Sc2SeS2 [No. 12] by DFT (r2SCAN) -> B0 60 GPa
1:2 ordered perovskite barium zinc tantalate by DFT (r2SCAN) -> lattice thermal conductivity κa at 300 K from r2SCAN BTE calculations 5.04 W m⁻¹ K⁻¹, lattice thermal cond. κ_latt ∥ b (T = 300 K, r2SCAN, Boltzmann eq.) 5.04 W m⁻¹ K⁻¹, lattice thermal conductivity κL in the c direction at 300 K from the phonon BTE with the r2SCAN functional 4.17 W m⁻¹ K⁻¹, Λ50 at 300 K (phonon BTE, r2SCAN) 10.2 nm, isotopically pure average lattice thermal conductivity at 300 K (r2SCAN, BTE) 4.77 W m⁻¹ K⁻¹, four-phonon scattering fraction for heat-carrying modes at 300 K from the Boltzmann transport equation with r2SCAN 8.2 % [expt.: thermal conductivity = 3.9 W/(m K) (complex perovskite, ceramic)]
PtInGe [No. 129] by r2SCAN+rVV10 -> ρ 10.74 g cm⁻³, energy above the convex hull of competing phases 23 meV/atom, cohesion energy 4.70 eV per atom, density of states at the Fermi energy 0.32 per eV per atom
tetragonal germanium oxide by r2SCAN, Reuss's bound at 300 K -> bulk modulus in the Reuss approximation at T = 300 K from the r2SCAN meta-GGA 231.9 GPa [expt.: bulk modulus = 265 GPa (rutile, single crystal, isothermal, K' assumed 4, diamond anvil cell XRD)]